First-principles data

According to r2SCAN, Ni$_{6}$GeSi$_{2}$ (space group #189) has a formation energy of -0.42 eV per atom.
At the r2SCAN level, CuW2N3 (space group P63/mmc) shows a formation energy of -0.41 eV per atom.
At the vdW-DF-cx level, Na$_{2}$BaBi$_{3}$TcO$_{13}$ (space group #146) shows a formation energy of -1.43 eV per atom.
According to r2SCAN+rVV10, MgAl4As4Te (space group Cmc21) has a formation energy of -0.66 eV per atom.
At the r2SCAN level, ScMo$_{3}$N$_{6}$ (space group #182) shows a formation energy of -0.62 eV per atom.
At the r2SCAN+rVV10 level, CsNi$_{4}$Sc$_{16}$Ge$_{4}$Te$_{16}$ (space group #187) shows a formation energy of -1.25 eV per atom.
According to r2SCAN, Al$_{7}$Ta$_{16}$NbO$_{48}$ (space group #42) has a formation energy of -3.04 eV per atom.
At the r2SCAN level, Cu$_{3}$Ga (space group #139) shows a formation energy of -0.10 eV per atom.
According to rev-vdW-DF2, Ta$_{2}$CTe$_{2}$ (space group #164) has a formation energy of -0.50 eV per atom.
According to r2SCAN, Hf$_{11}$Nb$_{5}$N$_{16}$ (space group #8) has a formation energy of -1.72 eV per atom.
At the r2SCAN level, NdAgOS (space group #129) shows a formation energy of -2.13 eV per atom.
According to r2SCAN+rVV10, SnSbTeSeI (space group #150) has a formation energy of -0.33 eV per atom.
According to HSE06, LaNdCu2O2Se2 (space group Pmma) has a formation energy of -2.16 eV per atom.
According to HSE06, In2Ta4O11 (space group R-3c) has a formation energy of -2.52 eV per atom.
According to PBEsol, Ti2TaAuHgC2 (space group P2/m) has a formation energy of -0.69 eV per atom.
At the r2SCAN level, Cu$_{6}$TiSi$_{2}$S$_{9}$ (space group #44) shows a formation energy of -0.67 eV per atom.
According to r2SCAN, Li$_{7}$Nb$_{9}$O$_{18}$ (space group #189) has a formation energy of -2.59 eV per atom.
According to HSE06, KBiO$_{2}$ (space group #15) has a formation energy of -1.32 eV per atom.
According to r2SCAN+U, CuMg8Mn7O24 (space group P-1) has a formation energy of -2.27 eV per atom.
According to r2SCAN, Cu$_{18}$In$_{9}$Ga$_{8}$CmO$_{36}$ (space group #164) has a formation energy of -1.41 eV per atom.
According to r2SCAN, Re$_{7}$Os (space group #225) has a formation energy of 0.05 eV per atom.
At the r2SCAN level, In17RuWMo2O36 (space group P1) shows a formation energy of -1.84 eV per atom.
According to r2SCAN+D4, Lu$_{2}$Se$_{3}$ (space group #12) has a formation energy of -2.05 eV per atom.
According to r2SCAN, Hf$_{2}$ON$_{2}$ (space group #15) has a formation energy of -2.40 eV per atom.
At the HSE06 level, BeWN$_{2}$ (space group #186) shows a formation energy of -0.82 eV per atom.
At the r2SCAN level, TmTaC$_{2}$ (space group #62) shows a formation energy of -0.65 eV per atom.
According to r2SCAN+rVV10, PdSnTe$_{3}$ (space group #166) has a formation energy of -0.31 eV per atom.
According to r2SCAN+rVV10, RbAl$_{5}$CSe$_{6}$ (space group #216) has a formation energy of -0.98 eV per atom.
According to r2SCAN, Rh$_{4}$Pd$_{2}$Pt (space group #166) has a formation energy of 0.00 eV per atom.
According to r2SCANh, In$_{14}$Ga$_{13}$Sb$_{2}$P$_{27}$ (space group #146) has a formation energy of -0.38 eV per atom.
At the r2SCAN level, CaY$_{2}$ThC$_{5}$ (space group #10) shows a formation energy of -0.35 eV per atom.
According to r2SCAN, InAlAs$_{2}$ (space group #33) has a formation energy of -0.50 eV per atom.